Computed values

Crystal & Case & Theory & Remark & Result \\
\hline
S at the coincidence interface of Cu(111) with W(110) & one solute atom per 1.11 nm², matched at 10:8 surface cells, rotated by 5.3°, W strained by -0.3% and -2.3% & RPBE & the same calculation in r2SCAN missed its lab check; an idealized interface, with no sites tried inside the W; the conductor would break within itself first & effect of solute on work of separation, per solute atom, Rice-Wang (positive = cohesion-enhancing, negative = embrittling), W-side fracture surface carrying the solute -3.12 eV \\
Cu substituting for Al at the coincidence interface of RuAl(110) with Si-terminated 3C-SiC(111) & solute coverage 1 atom per 1.64 nm², 13:20 coincidence cell, 16.1° rotation, SiC strained 0.8% and -1.3% & r2SCAN & this method missed its lab check; an idealized interface, with no sites tried inside the SiC; the host has moments that may be an artifact & ΔW_sep per solute atom (Rice-Wang), solute on the RuAl fracture surface, negative for embrittlement 0.62 eV; change in interfacial work of separation ΔW_sep per area, solute on the RuAl side after fracture 0.06 J/m2 \\
indium at the Σ7 (321)[1̄11] symmetric tilt grain boundary in body-centered cubic molybdenum & solute coverage of one atom per 0.93 nm² & RPBE & only its sign in r2SCAN was checked against measurements & solute-induced change in the work of separation per solute atom in the Rice-Wang model, solute staying where cleavage leaves it (negative = embrittling) -1.04 eV \\
Al at the coincidence interface of Ru(0001) with Ti(0001) & one solute atom per 1.01 nm², matched at 16:13 surface cells, rotated by 13.9°, Ti strained by 2.2% and 2.2% & PBEsol & the same calculation in r2SCAN missed its lab check; an idealized interface, with no sites tried inside the Ti; the conductor would break within itself first & effect of solute on work of separation, per solute atom, Rice-Wang (positive = cohesion-enhancing, negative = embrittling), Ti-side fracture surface carrying the solute 0.95 eV \\